An O atom (of a hydroxyl; neighbours Zn at 1.93 Å (which has 4 O), Zn at 2.19 Å (5 O), In at 2.44 Å (6 O); H at 0.986 Å; 0.99 Å from the defect) at interstitial H (charge -1; as a hydroxyl; nearest metals Zn at 2.5 Å, Zn at 2.6 Å, In at 2.7 Å, In at 2.8 Å and In at 2.9 Å) in In-Zn-O in the amorphous phase (In:Zn at. ratio 2:1) was studied in DFT-r2SCAN (remark: not checked against measurements; a learned potential made the glass; metals trap two of the electrons, and in HSE06 such forms are almost never as stable as charge +1; includes a lasting rearrangement of the glass; without the cell's charged background, about 0.2 eV higher per unit of positive charge; with the core hole its sign may differ), where its initial-state ΔBE(O 1s) vs. the O mean in the defect-free film equals -0.22 eV and its initial-state O 1s core-level shift (CLS) from the same atom's binding energy in the pristine structure equals -0.95 eV.
Within DLPNO-CCSD(T)/CBS//B3LYP-D4 plus ωB97M-V/SMD solvation, the aqueous SiH(SiH3)F-H + H2O reaction (Si-H cleavage, Si cluster model) (3 further explicit waters, in pure water, associative path) (remark: this method missed its lab check) is found to have a complexation free energy at 25 °C (reactant complex minus separated reactants) of 22.3 kJ mol⁻¹, a ΔG_IM relative to the sum of the isolated reactants (adduct intermediate, T = 25 °C) of 81.8 kJ mol⁻¹, a free energy of the Si–H cleavage/H-transfer transition state TS2 at 25 °C relative to the reactants at infinite separation of 84.2 kJ mol⁻¹ and a ΔG_PC relative to isolated reactants (T = 25 °C) of -66.6 kJ mol⁻¹.
Within rev-vdW-DF2 on r2SCAN+rVV10 geometries, the reaction Sr-O + NH3 → Sr-NH2 + H-O of one molecule with one Sr-O bond in SrTiO3 in the amorphous state (at one 2.5 Å bond picked as typical, with the attacked Sr bonded to 8 O, and the leaving O to 1 Ti and 4 Sr at angles of 87°, 95°, 104° and 105° to the bond) (remark: not checked against measurements; a learned potential made the glass; other bonds change too; the search is unsure in glasses with a metal) is found to have an E(pre-reaction complex) − E(empty glass) − E(free molecule) of 0.55 eV.
WOF4 adsorbed on Si-terminated tetragonal WSi2(112) precovered with 18.5 W per nm² (1.24 nm² cell) was studied in RPBE//rev-vdW-DF2 (remark: the same calculation in rev-vdW-DF2 missed its lab check on clean surfaces; an adsorbed state may be short-lived; it may split as it lands; the layer is metastable), where its surface binding energy of the adsorbate, E_b (negative if bound) equals -4.15 eV.
N on O's site next to Nb on Hf's site in monoclinic HfO2 (P21/c) (in its lowest form at each charge) was studied in DFT-r2SCAN (remark: its two charges lie on unlike sites or axes; not checked against measurements), where its transition level ε(0/-) measured from the VBM equals 3.68 eV, its pressure derivative of the (0/-1) level position above the valence-band maximum equals 21 meV/GPa and its d(E_C − E_T)/dp, 0/-1 level equals -15 meV/GPa.
N interstitial migration in zinc-blende GaAs (#216) (path: the lowest for long-range travel, charge -1) was studied in DFT-r2SCAN (remark: this method missed its lab check), where its migration energy E_m at ΔV/V_0 = -1.5% (hydrostatic) equals 1.626 eV, its migration energy E_m at ΔV/V_0 = +1.5% (hydrostatic) equals 1.585 eV, its migration energy at -2% biaxial strain in the (001) plane for the most favorable orientation equals 1.831 eV, its migration energy at +2% biaxial strain in the (001) plane for the most favorable orientation equals 1.641 eV, its migration energy at -1% strain under uniaxial stress along [110], most favorable orientation equals 1.639 eV and its migration energy at +1% strain under uniaxial stress along [110], most favorable orientation equals 1.612 eV.
Within rev-vdW-DF2, AlH(Me-amd) adsorbed on Al-terminated Ni2Al3(10-11) (Me-amd: N,N'-dimethylacetamidinate) is found to have a shortest Al-Al bond length at the adsorbate/surface interface of 2.56 angstrom, a minimum bond length from adsorbed-species nitrogen to surface aluminum of 1.99 angstrom, a minimum bond length from adsorbed-species carbon to surface aluminum of 2.06 angstrom, an aluminum–nitrogen bond length in the adsorbate of 1.97 angstrom, a longest C-N bond length in the adsorbate of 1.55 angstrom and an aluminum–carbon bond length in the adsorbate of 2.52 angstrom.
The band of the antisymmetric Si-H stretch of SiH3 bonded to Si (one mode per cell) at the reacting site after the step Si2H6(g) → Si2H5* + H* (at two bonded surface atoms (bare Si and bare Si)) on otherwise hydrogen-terminated Si(110) surface (1.3 nm² cell) was studied in DFT-PBEsol (remark: not checked against measurements; the product may have lower forms), where its IR band intensity per simulation cell (electric field along the surface normal) equals 0.4 km/mol.
Within harmonic transition-state theory on RPBE//rev-vdW-DF2, the reaction MoH2Cp2* + H* → MoHCp2* + H2* on Mo(110) precovered with 11.4 H per nm² (1.75 nm² cell) (remark: an adsorbate's ring lies on the surface, and has nearly left its metal; an adsorbed state may be short-lived; the barrier may be far too high, as the path may not begin at the reactant's lowest pose; may be too fast, as any rise to the separated fragments isn't counted) is found to have a log₁₀(k_1/s⁻¹), forward step, per site with θ = 1 for each adsorbed reactant, T = 200 °C of -18.7, a log₁₀(k_1/s⁻¹), forward step, per site with θ = 1 for each adsorbed reactant, T = 300 °C of -12.9 and a log₁₀(k_1/s⁻¹), forward step, per site with θ = 1 for each adsorbed reactant, T = 400 °C of -8.9.
An O atom (bonded to 3 Ga; 3.50 Å from the defect) at interstitial H (charge -1; as a hydroxyl; nearest metals Ga at 2.5 Å, Ga at 2.6 Å, Zn at 2.6 Å, Zn at 2.9 Å and Zn at 3.4 Å) in Ga-Zn-O in the amorphous phase (Ga:Zn at. ratio 1:1) was studied in DFT-r2SCAN (remark: not checked against measurements; a learned potential made the glass; metals trap two of the electrons; includes a lasting rearrangement of the glass; without the cell's charged background, about 0.2 eV higher per unit of positive charge; with the core hole its sign may differ), where its initial-state ΔBE(O 1s) vs. the O mean in the defect-free film equals -0.10 eV and its initial-state O 1s core-level shift (CLS) from the same atom's binding energy in the pristine structure equals -0.24 eV.
Fe diffusion by exchange with a vacancy in Ta2C (#164) (on Ta's site, paired with a vacancy of Ta) was studied in DFT-r2SCAN (remark: not checked against measurements; activation energies built on it missed their lab check), where its migration barrier within the (001) plane equals 3.24 eV, its upper bound on the 3D migration barrier equals 4.56 eV and its highest saddle-point energy for solute jumps, relative to the most stable solute–vacancy pair equals 2.48 eV.
Within r2SCAN with a full core hole, an O atom (of a hydroxyl; neighbours Ga at 1.86 Å (which has 4 O), Ga at 1.90 Å (5 O); H at 0.983 Å; 0.98 Å from the defect) at interstitial H (charge +1; as a hydroxyl; nearest metals Ga at 2.4 Å, Ga at 2.6 Å, Ga at 2.6 Å, Ga at 2.8 Å and Ga at 3.4 Å) in Ga-Zn-O in the amorphous phase (Ga:Zn at. ratio 5:1) (remark: such values missed their lab check; a learned potential made the glass; includes a lasting rearrangement of the glass) is found to have an O K-edge absorption onset shift relative to the same atom without the defect of 1.41 eV and an O K-edge absorption centroid shift relative to the same atom without the defect of 0.95 eV.
An O atom (bonded to 2 In, 1 Ga and 1 Zn; to 2 In and 1 Zn without the defect; 3.67 Å from the defect) at interstitial H (charge -1; as H on metal; nearest metals Zn at 1.5 Å, Zn at 1.8 Å, Zn at 1.9 Å, Zn at 2.9 Å and Zn at 3.4 Å) in amorphous phase of In-Ga-Zn-O with 2:1:3 cation stoichiometry was studied in LAK on r2SCAN geometries (remark: such values missed their lab check; a learned potential made the glass; usually not the lowest form at this charge; includes a lasting rearrangement of the glass), where its ¹⁷O QCC (C_Q) equals -1.00 MHz.
Within RPBE on r2SCAN geometries, a Mo_i center in Nb4N3 (#139) (remark: not checked against measurements) is found to have a solution energy of Mo relative to bulk Mo of 6.85 eV.
Within DFT-r2SCAN, Ta migration by the vacancy mechanism in Pd2Si (P-62m) (on Pd's site, paired with a vacancy of Pd) (remark: not checked against measurements; activation energies built on it missed their lab check) is found to have a migration energy along [001] of 1.65 eV, an upper bound on the 3D migration barrier of 1.84 eV and a highest saddle-point energy for solute jumps, relative to the most stable solute–vacancy pair of 1.55 eV.
Within r2SCAN molecular dynamics, the recoil ejection of Si(NH2) from the surface of rearranged NH2/NH-functionalized a-Si3N4 surface (kick along the outward normal to the group Si(NH2) as a whole, which has 3 Si-N bonds to the surface and whose Si lies 2.25 Å below the highest atom, 1.16 nm² cell at 0 K, one trajectory after a recoil of 15.18 eV, the departing fragment being the kicked atoms with any ligands that hung on them, less any that have broken away) (remark: a learned potential made the glass) is found to have a restoring force on the departing fragment at 6.63 fs of 8.65 eV/Å, a restoring force on the departing fragment at 14.79 fs of 9.73 eV/Å, a restoring force on the departing fragment at 24.56 fs of 7.07 eV/Å, a restoring force on the departing fragment at 43.01 fs of 0.87 eV/Å, a restoring force on the departing fragment at 70.24 fs of -0.82 eV/Å and a restoring force on the departing fragment at 97.23 fs of 2.50 eV/Å.
Hf interstitial migration in Ta5N6 (#193) was studied in DFT-r2SCAN, where its Bader atomic charge of hafnium in the transition-state configuration equals 2.14 e, its magnetic moment of Hf at the transition state equals 0 μB, its V_rel (saddle point) equals 16.1 Å3 and its minimum Hf-N distance at the transition state equals 1.99 angstrom.
An ordered monolayer of the phosphonic acid C18H39O3P (R-PO(OH)2 → RPO3* + H2, R = octadecyl) on bare Au(111) surface (4.58 molecules per nm², 1 per cell) was studied in optB88-vdW on rev-vdW-DF2 geometries (remark: not checked against measurements; without the herringbone reconstruction), where its per-molecule reaction energy ΔE_r (from the uncoated surface and gaseous reactant, ΔE_r < 0 favorable) equals -0.90 eV.
An In atom (bonded to 5 O; 3.04 Å from the defect) at interstitial H (charge +1; as a hydroxyl; nearest metals Ga at 2.3 Å, Ga at 2.6 Å, In at 2.8 Å, Zn at 2.9 Å and In at 3.0 Å) in a-InGaZnO4 (cooling rate 3 K/ps) was studied in DFT-r2SCAN (remark: such values missed their lab check, which had only other elements; a learned potential made the glass; includes a lasting rearrangement of the glass), where its QCC C_Q for In-115 equals 143 MHz and its quadrupole asymmetry parameter η equals 0.63.
Within optB86b-vdW on r2SCAN geometries, dissolved Ta in RuSi (Pm-3m) (rich limits set by the pure elements or spontaneous vacancies, ignoring other compounds) (remark: the same calculation in r2SCAN missed its lab check; this route is in doubt) is found to have an equilibrium activation energy for diffusion by the Ru vacancy mechanism, relative to its most stable site (Ru-rich limit) of 5.40 eV and an activation energy for Ru-vacancy-mediated diffusion at equilibrium under Si-rich conditions, referenced to the most stable site of 3.93 eV.
Within DFT (LDA), the polar orthorhombic Pca2_1 phase of HfO2 with 12.5% of its cations replaced by La clustered on neighbouring sites and 3.12% of its O sites vacant for charge compensation (stress-free, Hf28La4O62 cell, uniform polarization reversal through the tetragonal structure) (remark: not checked against measurements; the polar phase is strongly distorted) is found to have an energy barrier for polarization reversal of 8.9 meV per formula unit, an energy offset of the reversed-polarization state from the starting state, without dopant migration of 0.2 meV per formula unit and a P_s along c (ΔP/2) of 39.1 μC/cm².
V_Al–Ga_Al in α-Al2O3 (charge 0, spin 3/2, about C1 symmetry, nucleus: Al with 6 O at 1.82 to 1.98 Å, 4.69 Å from the atom with the most spin, mean of 2 alike) was studied in DD-PBE0 on HSE06 geometries (remark: a state with opposed spins is lower; the ground state is unsure), where its quadrupole coupling constant C_Q(²⁷Al) equals 3.19 MHz and its site spin magnetisation (Voronoi-cell integration) equals -0.007 electrons.
Within r2SCAN on HSE06 geometries, S_O–C_O in α-quartz SiO2 (#154) (charge +1, spin 1/2, about C1 symmetry) is found to have a total spin-up minus spin-down population of the C atoms of 0.73 electrons, a total spin-up minus spin-down population of the O atoms of 0.11 electrons, a total spin-up minus spin-down population of the S atoms of 0.10 electrons and a total spin-up minus spin-down population of the Si atoms of 0.07 electrons.
the gas-phase dissociative ionization e⁻ + PdCp(NH2) → PdCp⁺ + NH2 + 2 e⁻ was studied in CCSD(T)//ωB97X-D3(BJ) (remark: not checked against measurements; some of this molecule's thresholds have a large triples correction), where its thermodynamic threshold energy at 0 K equals 9.42 eV.